Computed values

CuAg₂P in P-1, no. 2 | r2SCAN+rVV10 | volume per atom 15.8 Å^3/atom